Simulation summary

Compound, Case, Theory, Remark, Result
amorphous In-Ga-O with In:Ga = 1:2, "In atom (neighbours O at 2.10, 2.10, 2.20, 2.21, 2.26 and 2.34 Å; nearest metal Ga at 3.08 Å; 4.64 Å from the defect) at an O vacancy holding one H (charge 0; as H on metal; the missing O was bonded to 1 In and 2 Ga; nearest metals Ga at 1.7 Å, In at 2.1 Å, Ga at 2.4 Å, In at 3.0 Å and Ga at 3.6 Å)", LAK on r2SCAN geometries, not checked against measurements; a learned potential made the glass; it may ionize in a larger cell; the isotropic part lacks core polarization; this form is never the stable one in HSE06, isotropic hyperfine parameter a for In-115 77.0 MHz; ¹¹⁵In hyperfine interaction along the principal axis of weakest coupling 74.0 MHz; middle eigenvalue of the In-115 hyperfine matrix (ordered by magnitude) 75.0 MHz; A_max(¹¹⁵In) (hyperfine principal value of largest magnitude) 82.0 MHz
amorphous Ga-Zn-O with Ga:Zn = 1:1, "O atom (neighbours Ga at 1.80 Å (which has 4 O), Zn at 1.98 Å (4 O), Ga at 2.02 Å (5 O)), sample 6, generated by quenching, no defect introduced", r2SCAN ΔSCF, not checked against measurements; a learned potential made the glass, core-electron binding energy shift ΔCEBE of O 1s from the O mean in the defect-free film -0.57 eV
MgO, "rhenium dopant on a magnesium site, total magnetic moment 1 μB for q = +4 and 2 μB for q = +3", DD-r2SCAN, an unsure charge correction; such values missed their lab check, "vertical optical emission energy, conduction band to defect, charge +4 before capture 6.36 eV; vertical absorption energy for exciting a valence band electron to the defect at charge +4 2.26 eV"
Co grain-boundary diffusion in the (10-12)[1-210] symmetric tilt GB of HCP Ru, -, PBEsol, the same calculation in r2SCAN missed its lab check, migration energy of the Co–vacancy pair on Ru sites along [1-210] 2.91 eV; migration energy of the Co–vacancy pair on Ru sites along [10-1-1] 2.79 eV; E_m^[1-210] (Co interstitial/interstitialcy) 0.75 eV
Ga/Lu co-doped rocksalt AlN with 12.5% Ga and 12.5% Lu on the cation sites, "unstressed, disorder represented by a single Al36Ga6Lu6N48 quasirandom cell", HSE06 on r2SCAN+rVV10 geometries, not checked against measurements, "highest occupied level relative to that of the wurtzite phase, aligned at the anions 0.87 eV; LUMO level relative to the wurtzite phase's LUMO, aligned at the anions 0.29 eV"
amorphous In-Ga-Zn oxide (In:Ga:Zn = 1:1:4), "Zn atom (bonded to 4 O; 3.63 Å from the defect) at an O vacancy holding one H (charge +1; as H on metal; the missing O was bonded to 1 In and 3 Zn; nearest metals Zn at 1.8 Å, Zn at 1.8 Å, Zn at 2.0 Å, In at 2.4 Å and Ga at 3.6 Å)", r²SCAN, such values missed their lab check; a learned potential made the glass, electric quadrupole interaction constant C_Q(⁶⁷Zn) 16.5 MHz; electric field gradient asymmetry parameter 0.89
"amorphous mixed oxide of indium, gallium and zinc in the atomic proportions 1:4:1", "Zn atom (bonded to 4 O and 1 H; to 5 O without the defect; 1.84 Å from the defect) at interstitial H (charge -1; as H on metal; nearest metals Ga at 1.7 Å, Zn at 1.8 Å, Ga at 2.8 Å, Ga at 3.0 Å and Ga at 3.1 Å)", LAK on r2SCAN geometries, such values missed their lab check; a learned potential made the glass; usually not the lowest form at this charge, electric quadrupole interaction constant C_Q(⁶⁷Zn) -26.9 MHz
tetragonal (P42/nmc) Hf0.5Zr0.5O2 with Ba on 6.25% of the cation sites and compensating vacancies on 3.12% of the O sites, "clamped to the polar phase's (001) plane at +2% biaxial strain, in its own lowest orientation, one quasi-random Hf15Zr15Ba2O62 cell", HSE06 on r2SCAN+rVV10 geometries, "not checked against measurements; the tetragonal cell is distorted, and is tetragonal only on average", "highest occupied electronic level measured from that of the polar Pca2_1 film, with energies lined up at the anions -0.11 eV; conduction band minimum relative to that of the polar Pca21 film (aligned at the anions) 0.28 eV"